Calculated properties

According to hybrid DFT (HSE06), Zn on Hf's site near the interface of amorphous HfO2 on amorphous InGaZnO4 (2.6 Å into the amorphous HfO2 from interface 2, at a site bonded to 6 O) (remark: one site in one model; a metastable level; this method missed its lab check; includes rebonding) has a vertical level above valence band of amorphous InGaZnO4 (charge -1 to -2) of 3.12 eV, a relaxation energy after the vertical transition (charge -1 to -2) of 1.68 eV and a mass-weighted displacement ΔQ between the charge states (-1/-2) of 7.0 amu^½ Å.

According to hybrid DFT (HSE06), N replacing O near the interface of an amorphous SiO2 layer on amorphous InGaZnO4 (d = 1.3 Å from interface 1 into a-InGaZnO4, first shell 1 Ga / 2 In) (remark: one site in one model; a metastable level; the glass itself may hold the carrier; includes a wider rearrangement of the stack; not converged with the cell's size; this method missed its lab check; includes rebonding) has a vertical level above valence band of amorphous InGaZnO4 (charge +1 to +2) of -0.13 eV, a relaxation energy after the vertical transition (charge +1 to +2) of 2.08 eV and a mass-weighted displacement ΔQ between the charge states (+2/+1) of 30.0 amu^½ Å.

According to hybrid DFT (HSE06), Zn on Al's site near the interface of amorphous Al2O3 on amorphous InGaZnO4 (5.0 Å into the amorphous Al2O3 from interface 1, at a site bonded to 5 O) (remark: one site in one model; not converged with the cell's size; this method missed its lab check; includes rebonding) has a vertical level above valence band of amorphous InGaZnO4 (charge -1 to 0) of 0.20 eV, a relaxation energy after the vertical transition (charge -1 to 0) of 1.52 eV and a mass-weighted displacement ΔQ between the charge states (0/-1) of 6.7 amu^½ Å.